First-principles data

Si3N4 (space group P63/m), β-Si3N4-type structure, in uniaxial strain normal to (10-10), lateral lattice held / RPBE / true tensile stress at 18% strain 49.3 GPa / true tensile stress at 18.4% strain 49.3 GPa / true tensile stress at 18.8% strain 49.3 GPa / true tensile stress at 19.1% strain 48.6 GPa / true tensile stress at 19.5% strain 44.3 GPa
BAs (space group F-43m), in tension along [110], other stresses relaxed / DFT (PBEsol) / true tensile stress at 15% strain 28.3 GPa / true tensile stress at 17.5% strain 30.3 GPa / true tensile stress at 20% strain 31.7 GPa / true tensile stress at 22.5% strain 32.4 GPa / true tensile stress at 25% strain 32.3 GPa / true tensile stress at 27.5% strain 32.1 GPa
W (space group Im-3m), under a constant hydrostatic tension of 2 GPa, in tension along [100], other stresses relaxed, stress and strain counted from the hydrostatic state / DFT (r2SCAN) / true tensile stress at 15% strain 32.0 GPa / true tensile stress at 17.5% strain 31.8 GPa / true tensile stress at 20% strain 29.4 GPa
Si (space group No. 227), ordered alloy with C substituting for 1 of 16 Si atoms, neutral Si15C cell of symmetry F-43m, in tension along [111], other stresses relaxed / DFT (r2SCAN) (remark: the structure may change to another form before the highest stress) / true tensile stress at 20% strain 17.2 GPa / true tensile stress at 22.5% strain 17.1 GPa / true tensile stress at 25% strain 16.4 GPa
Ge (space group No. 227), ordered alloy with Sn substituting for 1 of 8 Ge atoms, neutral Ge7Sn cell of symmetry P-43m, in tension along [111], other stresses relaxed / DFT (PBEsol) / true tensile stress at 15% strain 11.8 GPa / true tensile stress at 17.5% strain 12.0 GPa / true tensile stress at 20% strain 11.9 GPa / true tensile stress at 22.5% strain 11.8 GPa / true tensile stress at 25% strain 11.4 GPa
LiNbO3 (space group R3c), LiNbO3-type structure, in tension along [10-1-1], other stresses relaxed / RPBE / true tensile stress at 1% strain 0.75 GPa / true tensile stress at 2.5% strain 1.72 GPa / true tensile stress at 5% strain 2.81 GPa / true tensile stress at 6.2% strain 3.00 GPa / true tensile stress at 7.5% strain 2.89 GPa
tetragonal BaO3Ti (space group No. 99), tetragonal perovskite structure, in tension along [100], other stresses relaxed / DFT (r2SCAN) (remark: in r2SCAN the structure is unstable, or nearly so, even before it's strained) / true tensile stress at 1% strain 2.13 GPa / true tensile stress at 2.5% strain 5.13 GPa / true tensile stress at 5% strain 9.40 GPa / true tensile stress at 7.5% strain 12.9 GPa / true tensile stress at 10% strain 15.6 GPa / true tensile stress at 12.5% strain 17.7 GPa
cubic MgO (space group No. 225), in tension along [110], other stresses relaxed / RPBE / true tensile stress at 15% strain 23.7 GPa
AlN (space group P63mc), wurtzite structure, in uniaxial strain normal to (0001), lateral lattice held / DFT (r2SCAN) / true tensile stress at 16.5% strain 41.1 GPa / true tensile stress at 18% strain 39.6 GPa
cubic Rh (space group No. 225), under a constant hydrostatic tension of 2 GPa, in tension along [100], other stresses relaxed, stress and strain counted from the hydrostatic state / DFT (r2SCAN) (remark: run without spin, though a magnetic state lies lower at the highest stress) / true tensile stress at 1% strain 3.19 GPa / true tensile stress at 2.5% strain 7.79 GPa / true tensile stress at 5% strain 14.8 GPa / true tensile stress at 7.5% strain 20.9 GPa / true tensile stress at 10% strain 25.9 GPa
Cu (space group Fm-3m), in tension along [111], other stresses relaxed / DFT (r2SCAN) / true tensile stress at 1% strain 2.27 GPa / true tensile stress at 2.5% strain 5.47 GPa / true tensile stress at 5% strain 10.3 GPa / true tensile stress at 7.5% strain 14.4 GPa / true tensile stress at 10% strain 17.6 GPa
tetragonal MoSi2 (space group No. 139), C11b structure, in uniaxial strain normal to (100), lateral lattice held / DFT (r2SCAN) / true tensile stress at 1.2% strain 4.89 GPa / true tensile stress at 3% strain 11.6 GPa / true tensile stress at 6% strain 21.4 GPa / true tensile stress at 9% strain 29.3 GPa / true tensile stress at 12% strain 35.7 GPa / true tensile stress at 15% strain 40.6 GPa
cubic Ir (space group No. 225), in uniaxial strain normal to (100), lateral lattice held / DFT (PBEsol) / true tensile stress at 1.2% strain 7.47 GPa / true tensile stress at 3% strain 17.6 GPa / true tensile stress at 6% strain 31.7 GPa / true tensile stress at 9% strain 42.7 GPa
cubic NTa (space group No. 225), in tension along [111], other stresses relaxed / DFT (PBEsol) (remark: in r2SCAN the structure is unstable, or nearly so, even before it's strained) / true tensile stress at 60% strain 100.7 GPa
cubic Al (space group No. 225), under a constant hydrostatic pressure of 4 GPa, in tension along [100], other stresses relaxed, stress and strain counted from the hydrostatic state / RPBE (remark: past the first instability in r2SCAN) / true tensile stress at 35% strain 15.7 GPa / true tensile stress at 37.5% strain 15.8 GPa / true tensile stress at 40% strain 15.8 GPa / true tensile stress at 42.5% strain 15.7 GPa / true tensile stress at 45% strain 15.5 GPa
CoSi2 (space group Fm-3m), fluorite-type structure, under a constant hydrostatic pressure of 4 GPa, in tension along [100], other stresses relaxed, stress and strain counted from the hydrostatic state / RPBE (remark: past the first instability in r2SCAN) / true tensile stress at 60% strain 39.0 GPa / true tensile stress at 62.5% strain 39.0 GPa / true tensile stress at 65% strain 38.8 GPa / true tensile stress at 67.5% strain 38.5 GPa / true tensile stress at 70% strain 38.2 GPa
hexagonal Ru (space group No. 194), in uniaxial strain normal to (11-20), lateral lattice held / RPBE (remark: past the first instability in r2SCAN) / true tensile stress at 12% strain 35.9 GPa / true tensile stress at 15% strain 38.4 GPa / true tensile stress at 18% strain 39.3 GPa / true tensile stress at 21% strain 38.9 GPa / true tensile stress at 24% strain 37.7 GPa
InP (space group F-43m), ordered alloy with Ga on 1 of 4 In sites, neutral In3GaP4 cell of symmetry P-43m, in tension along [111], other stresses relaxed / RPBE / true tensile stress at 13.1% strain 9.19 GPa / true tensile stress at 13.4% strain 9.18 GPa / true tensile stress at 13.8% strain 8.80 GPa / true tensile stress at 15% strain 7.87 GPa
cubic C (space group No. 227), under a constant hydrostatic tension of 2 GPa, in tension along [100], other stresses relaxed, stress and strain counted from the hydrostatic state / RPBE / true tensile stress at 30% strain 185.3 GPa / true tensile stress at 32.5% strain 189.0 GPa / true tensile stress at 35% strain 191.0 GPa / true tensile stress at 37.5% strain 191.2 GPa / true tensile stress at 40% strain 188.6 GPa / true tensile stress at 42.5% strain 184.6 GPa
hexagonal Se2W (space group No. 194), 2H polytype, in tension along [0001], other stresses relaxed / rev-vdW-DF2 / true tensile stress at 12.5% strain 1.75 GPa
GaN (space group No. 186), ordered alloy with Si substituting for 1 of 8 N atoms, wurtzite structure, neutral Ga8N7Si cell of symmetry P3m1, in tension along [0001], other stresses relaxed / RPBE / true tensile stress at 1% strain 2.49 GPa / true tensile stress at 2.5% strain 6.09 GPa / true tensile stress at 5% strain 11.4 GPa / true tensile stress at 6.2% strain 13.5 GPa / true tensile stress at 7.5% strain 15.2 GPa / true tensile stress at 8.6% strain 16.2 GPa
SiC (space group P63mc), 4H polytype, in uniaxial strain normal to (10-10), lateral lattice held / DFT (PBEsol) / true tensile stress at 18% strain 51.4 GPa / true tensile stress at 19.5% strain 50.6 GPa / true tensile stress at 21% strain 47.5 GPa
TiSi2 (space group Fddd), C54 structure, axes b < a < c, in uniaxial strain normal to (100), lateral lattice held / DFT (PBEsol) / true tensile stress at 15% strain 24.2 GPa / true tensile stress at 15.4% strain 23.8 GPa / true tensile stress at 15.8% strain 20.9 GPa / true tensile stress at 16.5% strain 18.5 GPa / true tensile stress at 18% strain 16.6 GPa
AsGa (space group No. 216), ordered alloy with B substituting for 1 of 8 Ga atoms, neutral Ga7BAs8 cell of symmetry F-43m, in tension along [111], other stresses relaxed / DFT (PBEsol) / true tensile stress at 1% strain 1.38 GPa / true tensile stress at 2.5% strain 3.35 GPa / true tensile stress at 5% strain 6.39 GPa / true tensile stress at 7.5% strain 8.94 GPa / true tensile stress at 8.8% strain 9.88 GPa / true tensile stress at 10% strain 10.5 GPa